Within r²SCAN+rVV10 with HSE06 band edges, TaNi2 (110) (I4/mmm) deposited on Si3N4 (0001) (P63/m) (remark: this method failed a lab check: a barrier's change between two metals on one substrate) is found to have an electron barrier height of 4.16 eV and a hole barrier height of 1.63 eV.

Within r²SCAN, a HfSi contact on Si (001), with Er segregated at the interface is found to have an interface energy of 1.26 J/m2.

Within r²SCAN, the Al2O3–crystalline Ni3Cu interface, with 7 O/nm² at the interface (remark: a learned potential made the glass) is found to have a separated-electrode WF of 6.222 eV and an unrelaxed Wad of 2.077 J/m2.

a Co2MnSn (110) (Fm-3m)/Zn2SnO4 (010) (Imma) [spinel (110)] junction was studied in r²SCAN+rVV10 (remark: this method failed a lab check: work of separation), where its interfacial work of separation equals 2.15 J/m2.

a TaPt2 contact on α-Ga2O3 (0001) was studied in r²SCAN, where its interface energy equals 1.35 J/m2.

I-42d CuGaSe2(110) on I-42d ZnGeP2(110) was studied in r²SCAN+rVV10 with dielectric-dependent hybrid r²SCAN band edges (remark: not checked against measurements), where its valence band step from ZnGeP2 to CuGaSe2 equals 0.07 eV and its conduction band step from ZnGeP2 to CuGaSe2 equals -0.49 eV.

Within HSE06, CoSi2(001)/Si(001) interface, sevenfold-coordinated structure, with Ti substituted for Co (2D concentration of 1.69×10¹⁴ atoms per cm²) (remark: another sort of site lies lower; the contact is strongly strained; a lone dopant may differ; an idealized interface; the same calculation in r2SCAN failed its lab check) is found to have an impurity segregation energy (interface minus bulk CoSi2) of -0.70 eV.

Within HSE06, W substituting for Ti at the C49-TiSi2(010)/Si(001) interface (2D concentration of 1.69×10¹⁴ atoms per cm²) (remark: the contact is strongly strained; an idealized interface; the same calculation in r2SCAN failed its lab check) is found to have a substitutional impurity energy on the Ti site in the second atomic layer of C49-TiSi2, relative to the main interface site of 0.00 eV and a relative substitution energy, Ti site, C49-TiSi2 bulk, vs. main interface site of 0.93 eV.

a Si3Ge (112) (P-4m2) [diamond structure (110)]/CuInS2 (110) (I-42d) junction was studied in HSE06 (remark: not checked against measurements), where its valence band step from CuInS2 to Si3Ge equals 0.68 eV and its conduction band step from CuInS2 to Si3Ge equals 0.32 eV.

HfNi2Ga on ZnO(0001) was studied in r²SCAN, where its interface energy equals -1.45 J/m2.

the HfO2–crystalline Hf3AlC4 interface, with 7 O/nm² at the interface was studied in r²SCAN (remark: a learned potential made the glass), where its separated-electrode WF equals 5.384 eV.

Within r²SCAN, a TaPt3 contact on Si (110) is found to have an interface energy of 0.26 J/m2.

a WSe2 (0001) (P63/mmc)/GaSe (0001) (P-6m2) junction was studied in r²SCAN+rVV10, where its interfacial work of separation equals 0.26 J/m2, its shortest interfacial contact distance equals 3.64 Å and its interface dipole barrier equals 0.01 eV.

Within r²SCAN+rVV10, a Ca (111) coating on diamond-type C (110) is found to have a separation between the metal and substrate slabs of 1.79 Å.

Within r²SCAN+rVV10, a Ru (0001) coating on Mo-ended Mo3Si (001) (remark: this method failed its lab check) is found to have an interfacial work of separation of 4.27 J/m2, a work of adhesion (limited to the metal's work of cohesion) of 4.27 J/m2 and a contact angle (CA) of 71 °.

a Ca4Al6O13 (100) (I-43m)/Ba2ZrO4 (001) (I4/mmm) junction was studied in r²SCAN+rVV10, where its interfacial work of separation equals 1.25 J/m2, its shortest interfacial contact distance equals 1.78 Å and its interface dipole barrier equals 1.36 eV.

Within r²SCAN with HSE06 band edges, a TiB2 contact on O-terminated diamond (001) (remark: this method failed its lab check) is found to have an electron barrier height of 3.47 eV and a hole barrier height of 1.83 eV.

I4/mmm Rb2HgO2(001) on F-43m CdS(100) was studied in r²SCAN+rVV10, where its interfacial work of separation equals 0.65 J/m2, its shortest interfacial contact distance equals 2.24 Å and its interface dipole barrier equals -2.70 eV.

Within r²SCAN with HSE06 band edges, an Y2In contact on Si (110) (remark: this method failed its lab check) is found to have an electron barrier height of 0.37 eV and a hole barrier height of 0.75 eV.

Within HSE06, Si in place of Ga at the interface of Pt(110) on β-Ga2O3(100) (1.89×10¹⁴ per cm²) (remark: a lone dopant may differ; an idealized interface; the same calculation in r2SCAN failed its lab check on Si and Ge) is found to have a segregation energy relative to bulk β-Ga2O3 of -1.06 eV and an electron barrier change due to interface doping, ΦBn(doped) − ΦBn(clean) of -0.64 eV.

Within r²SCAN+rVV10, P63/m Si3N4(0001) on Im-3m Mo(111) (remark: an idealized interface; this method failed its lab check) is found to have an inverse interfacial capacitance density in the optical limit of -1.6 m²/F and an extra SiO₂-equivalent thickness with electronic screening only of -0.6 Å.

Within r²SCAN+rVV10 with HSE06 band edges, WS2 on Mo0.25W0.75Te2 (remark: this method failed a lab check: barrier for holes) is found to have a valence band step from WS2 to Mo0.25W0.75Te2 of 0.995 eV.

Within r²SCAN, a HfGa3 contact on ZnS (001) is found to have an interface energy of 0.41 J/m2.

F-43m CuI(100) on I-42d CuInTe2(001), fit 3 was studied in r²SCAN+rVV10 with HSE06 band edges (remark: not checked against measurements), where its valence band step from CuInTe2 to CuI equals -0.14 eV and its conduction band step from CuInTe2 to CuI equals 1.58 eV.

the In0.875Al0.125P0.25Sb0.75/MgTe0.75Se0.25 heterojunction, (110) orientation, at the in-plane lattice constant of CdSe0.5625Te0.4375 was studied in HSE06 with spin–orbit coupling, where its valence band step from MgTe0.75Se0.25 to In0.875Al0.125P0.25Sb0.75 equals 1.450 eV, its theoretical energy gap of In0.875Al0.125P0.25Sb0.75 equals 0.400 eV and its theoretical energy gap of MgTe0.75Se0.25 equals 2.841 eV.

Within r²SCAN with HSE06 band edges, NiGe on SiGe(110) is found to have an electron barrier height of 0.70 eV and a hole barrier height of 0.33 eV.

a Zr2Si contact on GaN (0001) was studied in r²SCAN with HSE06 band edges (remark: this method failed its lab check), where its electron barrier height equals 0.29 eV and its hole barrier height equals 2.87 eV.

a Pd (111) coating on NaF (110) was studied in r²SCAN+rVV10 with HSE06 band edges, where its electron barrier height equals 4.31 eV.

Within r²SCAN with HSE06 band edges, the HfO2–crystalline Ir3W interface (remark: a learned potential made the glass; doubtful) is found to have a hole barrier height of 3.29 eV.

Zr(0001) on YF3(111) (β-YF3 structure) was studied in r²SCAN+rVV10 (remark: this method failed a lab check: a work of adhesion's change between two substrates), where its interfacial work of separation equals 1.27 J/m2, its work of adhesion (limited to the metal's work of cohesion) equals 1.27 J/m2 and its contact angle (CA) equals 111 °.

Within HSE06, P_Si substitutional defect at the Ti3SiC2(0001)//4H-SiC(0001) interface (2D concentration of 3.05×10¹⁴ atoms per cm²) (remark: the cell has a built-in field; an idealized interface; the same calculation in r2SCAN failed its lab check on Si and Ge) is found to have an electron SBH of 0.51 eV and a hole Schottky barrier height of 2.62 eV.

an InGaZnO4 (11-20) (R3m)/Al2O3 (01-12) (R-3c) junction was studied in r²SCAN+rVV10 with HSE06 band edges, where its valence band step from Al2O3 to InGaZnO4 equals 0.81 eV and its conduction band step from Al2O3 to InGaZnO4 equals -4.40 eV. Experimentally, the interface of InGaZnO4 with Al2O3 has a valence band offset of 0.95 eV (InGaZnO4's edge is the higher, film) and a conduction band offset of 2.35 eV (Al2O3's edge is the higher, film).